| Formula | System | Method | Remark | Result |
|---|---|---|---|---|
| gas-phase ligand exchange between ZrCl4 and SiH2Cl2 to form ZrHCl3 and SiHCl3 | - | PBE0-D3(BJ)//ωB97X-D3(BJ) | not checked against measurements; the saddle lies below the separated products; a lower saddle may exist | activation enthalpy at 298 K (from separated reactants, singlet path) 88.7 kJ/mol |
| amorphous In-Ga-Zn-O (In:Ga:Zn = 3:2:1) | In atom (bonded to 5 O; to 4 O without the defect; 3.53 Å from the defect) at interstitial H (charge -1; as H on metal; nearest metals Ga at 1.6 Å, In at 2.5 Å, In at 2.7 Å, Ga at 3.2 Å and Ga at 3.3 Å) | LAK on r2SCAN geometries | such values missed their lab check, which had only other elements; a learned potential made the glass; usually not the lowest form at this charge; includes a lasting rearrangement of the glass | quadrupole coupling C_Q of ¹¹⁵In 411 MHz |